Calculated properties

r2SCAN+rVV10//rev-vdW-DF2 predicts that loss of a C atom from CCHCHCCCHC* to the Ir(211) surface, leaving CHCHCCCHC* + C* (remark: not checked against measurements) has a reaction energy (each species adsorbed separately) of -0.58 eV.

r2SCAN-D4/SMD//B3LYP-D4 gives the aqueous cleavage of the Si-Si bond of SiH(OH)-Si on an edge of a ten-atom cage cut from silicon and capped with H, as on a (100) face (a cluster model of silicon) by OH⁻ (3 further explicit waters, etchant at 1 mol/L, associative path) (remark: this method missed its lab check) a Gibbs energy of the product complex relative to the separated reactants (25 °C) of -81.7 kJ/mol.

HSE06 (relaxed in HSE06) + transition-state theory with r2SCAN prefactors gives a-Ga2O3 with interstitial H (180-atom sample no. 1) (remark: a learned potential made the glass; the activation energy is too high, to judge by measurements) a log10 of the defect's diffusivity in cm²/s (at 100 °C, Fermi level at the conduction band minimum, with trapping at charge -1) of -19.9, a log10 of the defect's diffusivity in cm²/s (at 200 °C, Fermi level at the conduction band minimum, with trapping at charge -1) of -15.7, a log10 of the defect's diffusivity in cm²/s (at 300 °C, Fermi level at the conduction band minimum, with trapping at charge -1) of -13.0 and a log10 of the defect's diffusivity in cm²/s (at 400 °C, Fermi level at the conduction band minimum, with trapping at charge -1) of -11.1.

PBEsol gives Pca2₁ HfO2 with Ce on 6.25% of cation sites, the dopants filling neighbouring cation planes one after another along b (stress-free, Hf30Ce2O64 cell) a lattice constant a of 5.248 Å, a lattice constant b of 5.046 Å and a lattice constant c of 5.068 Å.

r2SCAN+rVV10//rev-vdW-DF2 predicts that CCOH adsorbed on Ru(10-11) (remark: the same calculation in rev-vdW-DF2 missed its lab check) has a formation energy (against CH4(g), H2O(g) and H2(g)) of 2.26 eV.

r2SCAN+rVV10 predicts that zinc blende ZnO doped with 75% Mg on the cation sites (stress-free, one quasi-random Mg36Zn12O48 cell) has a volume per cation site of 23.52 Å³.

LAK on r2SCAN geometries predicts that an O atom (bonded to 3 In and 1 Zn at 1.92 to 2.23 Å) in amorphous In-Zn-O with In:Zn = 2:1 (defect-free, quenched sample 2) (remark: such values missed their lab check; a learned potential made the glass) has a quadrupole coupling C_Q of ¹⁷O of -1.80 MHz.

r2SCAN+rVV10//rev-vdW-DF2 gives the conversion of adsorbed CH2C and adsorbed oxygen into adsorbed CHC and adsorbed OH on Ni(111) (remark: not checked against measurements) a reaction energy (each species adsorbed separately) of -0.07 eV.

RPBE ΔSCF on r2SCAN+rVV10 geometries predicts that a C atom (bonded to 2 H and 2 C; one of 4 alike) of gaseous 1,5-cyclooctadiene (cod) (isolated molecule) has a core-level C 1s binding energy (from the vacuum level, calibrated to one measured line) of 290.41 eV and a core-level C 1s binding-energy shift (relative to C bonded to 4 H in gaseous CH4) of -0.43 eV.

ωB97M-V//ωB97X-D3(BJ) gives the gas-phase dissociative ionization e⁻ + RhMeF2 → RhF2 + CH3⁺ + 2 e⁻ (remark: not checked against measurements) a thermochemical threshold energy at 0 K of 11.46 eV.

r²SCAN predicts that silver atom replacing aluminum at the Σ3 [1-10](112) symmetric tilt grain boundary in NiAl of CsCl type (one solute atom per 0.80 nm²) (remark: not checked against measurements) has a segregation energy from a substitutional site in bulk NiAl (negative if bound) (most stable site) of -0.40 eV.

r²SCAN predicts that a Si dangling bond (backed by two O and one Si) near the interface of SiO2 on Si(001) (model 2) (0.9 Å into the amorphous SiO2 from interface 1, total charge 0, reaction: Si-H → bare Si + H in a nearby bond) (remark: one path at one site in one model; more than one step, with one saddle converged; the same calculation in HSE06 missed its lab check) has a forward barrier of 3.03 eV and a reverse barrier of 0.41 eV.

scalar-relativistic Hartree-Fock gives a neutral Ne atom interacting with a neutral Si atom in vacuum (lowest electronic state found, relative to the separate atoms) (remark: not checked against measurements) an interaction energy (0.35 Å apart) of 944.8 eV, an interaction energy (0.4 Å apart) of 676.1 eV, an interaction energy (0.45 Å apart) of 502.5 eV, an interaction energy (0.5 Å apart) of 387.4 eV, an interaction energy (0.6 Å apart) of 251.6 eV and an interaction energy (0.7 Å apart) of 150.1 eV.

r2SCAN+rVV10 predicts that a surface Al atom (bonded to 6 Ru and 3 Al, and to 2 C of the adsorbate; 0.3 Å below the adsorbate-free surface's top heavy atom) beside reacted HfCp(NMe2)3 (split into C11H22HfN3 (on Al and Ru) and H (on Ru)) on pristine RuAl(110) (coverage 1.00 per nm²) (remark: other products may be lower) has a shortest bond length Al-Ru of 2.41 Å, a longest bond length Al-Ru of 2.61 Å, a shortest bond length Al-Al of 2.78 Å, a longest bond length Al-Al of 2.99 Å, a shortest bond length Al-C (to the adsorbate) of 2.14 Å and a longest bond length Al-C (to the adsorbate) of 2.15 Å.

transition-state theory on optB88-vdW//r2SCAN+rVV10 predicts that the reaction O-[C4H12NSi]* + Ru(EtCp)2 → O-Ru(EtCp)* + [C4H12NSi]EtCp (Ru(EtCp)2 = bis(ethylcyclopentadienyl)ruthenium) at a full inhibitor layer of bis(dimethylamino)dimethylsilane (bound by SiMe2(NMe2)2 + H* → SiC4H12N* + C2H7N; 0.7 per nm²) on methylated amorphous SiO2 (a model of SiOCH), with 2.8 Si-CH3 and 1.4 OH per nm² (1.45 nm² cell, gas at 10 Pa) (remark: not checked against measurements; a higher saddle may lie on the way; from a constrained structure, not a true saddle; one patch of a glass that a learned potential made; the slab may have a lower form; with estimated vibrations) has a log10 of the net rate per site in s⁻¹, ignoring competing reactions (150 °C) of -36.3, a log10 of the net rate per site in s⁻¹, ignoring competing reactions (250 °C) of -28.9 and a log10 of the net rate per site in s⁻¹, ignoring competing reactions (350 °C) of -24.2.

CCSD(T)//ωB97X-D3(BJ) predicts that the gas-phase dissociative ionization e⁻ + C6H6 → Ph⁺ + H + 2 e⁻ (parent molecule: benzene) has a thermochemical threshold energy at 0 K of 13.03 eV.

r2SCAN+rVV10 predicts that the reaction [C8H17S]* + Ru(EtCp)2 → EtCp* + [C8H17S]Ru(EtCp) (Ru(EtCp)2 = bis(ethylcyclopentadienyl)ruthenium) at a full inhibitor layer of 1-octanethiol (bound by OctSH → C8H17S* + ½ H2; 6.1 per nm²), less one molecule per cell, on bare Cu(111) (1.48 nm² cell) (remark: not checked against measurements; a higher saddle may lie on the way; an inhibitor lifts off the surface, over an unknown barrier; from a constrained structure, not a true saddle; includes a rearrangement of the surface; the top may be a constrained point on the way into the layer) has a transition-state energy (relative to the separated reactants) of 2.22 eV.

r2SCAN-D4//ωB97X-D3(BJ) gives gaseous NiCp(OH) (name: (cyclopentadienyl)(hydroxo)nickel) (remark: the singlet is spin-contaminated, so the true gap is probably about twice this) an electronic energy of the singlet relative to the triplet of 0.38 eV.

PBEsol + defect scattering theory predicts that Ni substituting for Al (Ni_Al) in Al3Zr [No. 139] (the 4d Al site, D023 structure) (remark: not checked against measurements) has a residual resistivity in the dilute limit (averaged over directions) of 18.1 μΩ cm per at.%.

ωB97M-V/SMD//B3LYP-D4 gives the first transition state in the aqueous cleavage of the Si-N bond of Si(NH2)2(OH)-NHSiH3 (a cluster model of silicon nitride) by HF with H3O⁺ (3 further explicit waters, etchant at 1 mol/L, its parts already together, associative path; at this point: Si-F forms and H transfer) a Si-N Wiberg bond order (bond to the leaving group) of 0.83, an intrinsic atomic orbital charge on the central Si of 1.82 e, an intrinsic atomic orbital charge on the leaving N of -1.19 e and a Si-F Wiberg bond order (forming bond) of 0.08.

transition-state theory on r2SCAN+rVV10 predicts that the reaction [C6H3N3]H* + RuO4 → [C6H3N3]ORuO2(OH)* at a full inhibitor layer of benzotriazole (bound by benzotriazole + NH2* → C6H4N3* + NH3; 3.4 per nm²), less one molecule per cell, on a-Si3N4 with 4.3 NH2/nm² and 4.3 NH/nm² (1.16 nm² cell, gas at 10 Pa) (remark: not checked against measurements; its edge-sharing tetrahedra may be unusually reactive; one patch of a glass that a learned potential made; the slab has a lower form; with estimated vibrations) has a log10 of the net rate per site in s⁻¹, ignoring competing reactions (150 °C) of -4.2, a log10 of the net rate per site in s⁻¹, ignoring competing reactions (250 °C) of -3.3 and a log10 of the net rate per site in s⁻¹, ignoring competing reactions (350 °C) of -2.7.

r2SCAN+rVV10 gives the etch step Cl2(g) → Cl (held as an anion, near the surface but with no covalent bond to it) + Cl (on a further Si and a further Si), with the surface's Si-Si parted (the first reaction of Cl2 near the Ge-Si back bond of (*Si)2(*SiCl)GeCl; Ge in place of the reacting Si atom) on dimer-reconstructed Si(100)-(2×1) surface with each dimer atom capped by one Cl (1.18 nm² cell) (remark: not checked against measurements) an adsorption energy before reaction (negative if bound) of -0.21 eV and a reaction energy (from the separated reactants to the product) of 0.21 eV.

PBEsol predicts that fcc Au Σ7 (321)[-111] symmetrical tilt boundary containing K (one solute atom per 0.95 nm²) (remark: the same calculation in r2SCAN missed its lab check) has a segregation energy from a substitutional site in bulk Au (negative if bound) (most stable site) of -0.97 eV.

a collision-limit estimate on PBE0-D3(BJ) predicts that the gas-phase reaction Co(triaz)3 → Co(triaz)2 + triaz (triaz: 1,3-diisopropyltriazenido) (remark: not checked against measurements; the functionals disagree widely; a ground state's spin is unsure) has a log10 of an upper bound on the high-pressure rate constant in s⁻¹ (200 °C) of 7.3, a log10 of an upper bound on the high-pressure rate constant in s⁻¹ (300 °C) of 10.5 and a log10 of an upper bound on the high-pressure rate constant in s⁻¹ (400 °C) of 12.7.

DD-RSH-CAM gives Ta on Zr's site in HfZrO4 [P21] (an ordered alloy) (remark: spin-orbit coupling matters here, and is left out; less sure for a partly filled d or f shell; this method missed its lab check) a transition level above valence band (+1/0) of 5.27 eV, a transition level below conduction band (+1/0) of 1.47 eV, a transition level above valence band (0/-1) of 5.72 eV and a transition level below conduction band (0/-1) of 1.02 eV.

r2SCAN ΔSCF on r2SCAN+rVV10 geometries predicts that a Cl atom (bonded to In, and to In of the surface) of intact adsorbed InCl3 on InGaZnO4 (amorphous, 6.9 surface OH per nm²) (coverage 0.86 per nm²) (remark: its lab check passed, but had no case like this; one small patch, and a learned potential made the glass; the surface is metastable, as it has a lower form; partly dissociated, with a bond stretched by over 18%; a bond of the surface opens) has a core-level Cl 2p3/2 binding energy (from the vacuum level of the adsorbate-free surface, calibrated to one measured line) of 203.64 eV.

a mean-field microkinetic model on r2SCAN+rVV10//rev-vdW-DF2 (worse than guessing on published processes) gives thermal ALD of IrSi on Si-terminated IrSi(011) (axes b < a < c) from Ir(acac)3, then Si2Cl6, then H2 (doses: 10 Pa for 2 s then 100 Pa for 10 s then 100 Pa for 10 s, with 5 s purges, acac: acetylacetonate) (remark: this model missed its lab check; growth from the precursor alone may be false; the model has no sink for the precursor's carbon, so any that stays limits growth; unlimited, CVD-like growth from an endless supply of gas, off the film's composition, with solid C favoured; not yet steady) a net Ir growth per cycle (300 °C) of 0.28 atoms/nm² and a net Si growth per cycle (300 °C) of 0.099 atoms/nm².

r²SCAN predicts that an In atom (with a share of the trapped electrons; neighbours O at 2.11, 2.13, 2.21 and 2.25 Å; nearest metal Zn at 2.74 Å; 2.8 Å from the defect) at interstitial H (charge -1; as a hydroxyl; nearest metals Zn at 2.3 Å, Ga at 2.5 Å, Zn at 2.6 Å, In at 2.8 Å and Zn at 2.9 Å) in amorphous InGaZnO_x (In/Ga/Zn molar ratio 4/2/3) (remark: a learned potential made the glass; it may ionize in a larger cell; metals trap two of the electrons, and in HSE06 such forms are almost never as stable as charge +1; includes a lasting rearrangement of the glass) has a gain of s electrons in the atom's sphere (relative to the same atom without the defect) of 0.07.

scalar-relativistic r2SCAN gives a neutral Si atom interacting with a neutral La atom in vacuum (lowest electronic state found) an energy of the next electron configuration found above the lowest (0.25 Å apart) of 0.55 eV, an energy of the next electron configuration found above the lowest (0.3 Å apart) of 0.42 eV, an energy of the next electron configuration found above the lowest (0.35 Å apart) of 0.40 eV, an energy of the next electron configuration found above the lowest (0.4 Å apart) of 0.36 eV, an energy of the next electron configuration found above the lowest (0.45 Å apart) of 0.20 eV and an energy of the next electron configuration found above the lowest (0.6 Å apart) of 0.72 eV.

RPBE//rev-vdW-DF2 predicts that the reaction Mo((CH3)3CN)2(N(CH3)2)2* + O* → Mo((CH3)3CN)2(CH3NCH2)(N(CH3)2)* + OH* on Mo(321) (remark: only an estimate, as no saddle converged) has an activation barrier from the separately adsorbed reactants of 1.50 eV.

HSE06 ΔSCF on r2SCAN+rVV10 geometries gives an F atom (in F3S; bonded to S; one of 3 alike) of reacted SF6 (split into F3S (on N) and 3 × F (on Al)) on pristine AlN(10-10) (coverage 1.08 per nm²) (remark: not checked against measurements; other products may be lower; less sure, as electrons probably drifted into a level that the hole pulls down) a core-level F 1s binding-energy shift (relative to F bonded to S in gaseous SF6) of -0.55 eV.

HISS predicts that the O-site N dopant in amorphous InGaZnO (In/Ga/Zn = 2/1/3) (at an O site originally bonded to Zn at 1.88 Å, Zn at 1.92 Å, In at 2.04 Å) (remark: a learned potential made the glass; not checked against measurements, and a related check on crystals missed; one site in one model; includes a lasting rearrangement of the glass) has a transition level below conduction band (+1/-1) of 0.37 eV and a transition level above valence band (+1/-1) of 2.83 eV.